First-principles data

Rb2PbGe2S6 in C2/c
functional: r²SCAN+rVV10
mean Bader effective charge QB of Rb: 0.84 e
mean Bader effective charge QB of Pb: 1.11 e
mean Bader effective charge QB of Ge: 1.42 e
mean Bader effective charge QB of S: -0.94 e

Ca2Pd4GaSb3 in P-4m2
functional: r²SCAN
real part of the dielectric function at 633 nm: -7.7
imaginary permittivity ε″ at 633 nm: 9.4

LiNpBr6 in R-3
functional: r²SCAN+rVV10
mn* parallel to the (001) plane: 6.6 mₑ
electron effective mass along c: 39 mₑ

Sr2FeWO6 in P-1
functional: r²SCAN+U
Fe-projected spin moment magnitude from a calculation with spin-orbit coupling: 3.45 μ_B

Sr2Zr2Sb2OF2 in I4/mmm
functional: HSE06
calculated E_gap: 0.00 eV

ordered Cs1.5Rb1.5Bi in P3m1
functional: r²SCAN+rVV10
minimum Rb–Bi interatomic distance: 3.73 Å
Cs–Cs nearest-neighbor distance: 3.89 Å
minimum Cs–Rb interatomic distance: 3.92 Å

ScAu2Si in Cmcm
functional: r²SCAN
Sc-3d N(EF) per eV per Sc atom: 0.60
Au-5d N(EF) per eV per Au atom: 0.11
Si-3p N(EF) per eV per Si atom: 0.39

Ba12PdAu6 in R-3
functional: r²SCAN
V/N: 43.6 Å3/atom

ZnMnS2 in P3m1
functional: r²SCAN
B/G ratio: 2.73
longitudinal wave speed cL: 5.22 km/s
transverse speed of sound: 2.59 km/s
average elastic wave velocity vm: 2.91 km/s
TD: 316 K
κph,min: 0.77 W m⁻¹ K⁻¹

AuZn8Ga2 in C2/m
functional: r²SCAN
V/N: 16.1 Å3/atom

C30H28S2 in P-1
functional: r²SCAN+rVV10
electron effective mass for density of states calculations: 6.7 mₑ
CB effective density of states at 300 K: 4.4e+20 cm^-3
energy offset of the second conduction band from the first: 0.02 eV
hole effective mass mp*: 3.2 mₑ
density-of-states mass md* for holes: 5.1 mₑ
Nv at 300 K: 2.9e+20 cm^-3

BaPd2Zn2 in I4/mmm
functional: r²SCAN
Vzz at the Ba nucleus: -9.79 ×10²¹ V/m²
Ba quadrupolar asymmetry parameter ηQ: 0.00
magnitude of the Ba quadrupole coupling constant: 55.9 MHz
highest NQR transition frequency for Ba: 27.9 MHz
Vzz at the Pd nucleus: 7.64 ×10²¹ V/m²
Pd quadrupolar asymmetry parameter ηQ: 0.00

CaNi3AgB in P6/mmm
functional: r²SCAN
Vzz at the Ni nucleus: -2.64 ×10²¹ V/m²
Ni quadrupolar asymmetry parameter ηQ: 0.67
magnitude of the Ni quadrupole coupling constant: 10.4 MHz
highest NQR transition frequency for Ni: 5.55 MHz
Vzz at the Ag nucleus: -12.8 ×10²¹ V/m²
Ag quadrupolar asymmetry parameter ηQ: 0.00

PbInBr2F in Pmmn
functional: r²SCAN+rVV10
calculated direct band gap: 2.61 eV
calculated band gap with SOC: 2.17 eV

CsMo(SO4)2 in P-3
functional: r²SCAN+U
average volume of cesium atoms by Bader partitioning: 36.2 Å3
average volume of molybdenum atoms by Bader partitioning: 12.6 Å3
average volume of sulfur atoms by Bader partitioning: 3.5 Å3
average volume of oxygen atoms by Bader partitioning: 15.9 Å3

AgAu5Si in P4/mmm
functional: r²SCAN
number of electrons in occupied 4d states per Ag atom: 9.9
normalized first moment of the occupied Ag 4d projected density of states about EF: -4.64 eV
number of electrons in occupied 5d states per Au atom: 9.7
normalized first moment of the occupied Au 5d projected density of states about EF: -4.69 eV
number of electrons in occupied 3p states per Si atom: 3.1
normalized first moment of the occupied Si 3p projected density of states about EF: -4.91 eV

CsNbSeS2 in P-1
functional: r²SCAN+rVV10
ΔHf: -1.21 eV/atom

BaHoAgSe3 in Cmcm
functional: r²SCAN+rVV10 shifted to the HSE06 gap
refractive index extrapolated to infinite wavelength: 2.57
electronic contribution to the dielectric constant: 6.60
real refractive index (589 nm): 2.77
optical birefringence (λ → ∞): 0.056
optical anisotropy Δn (589 nm): 0.090
direct absorption edge (α = 1 μm⁻¹): 2.46 eV

LaZn12 in I4/mmm
functional: r²SCAN
volume-normalized absorption cross section of a small nanosphere in water (400–700 nm): 8.6 μm²/μm³
volume-normalized absorption cross section of a small nanosphere in water (700–1350 nm): 3.2 μm²/μm³

NiRhNbO6 in P42nm
functional: r²SCAN+U
largest spin magnetic moment in an atom-centered sphere: 1.60 μ_B
energy difference E_non-AM − EAM between the most stable non-altermagnetic and altermagnetic orders: -43 meV per magnetic atom

pyrochlore Lu2V2O7 in Fd-3m
functional: r²SCAN+U
magnitude of the V quadrupole coupling constant: 8.30 MHz
highest NQR transition frequency for V: 1.78 MHz

Na3YbSi2O7 in P63/m
functional: r²SCAN
net magnetic moment μ: 0.00 Bohr magnetons per atom

Cs2RbSeF in P4/mmm
functional: r²SCAN+rVV10
distance to the convex hull: 27 meV/atom
atomisation energy per atom: 3.13 eV/atom
theoretical density: 4.37 g/cm³

Y4Ni4Ga in C2/m
functional: r²SCAN
ΔHf: -0.46 eV/atom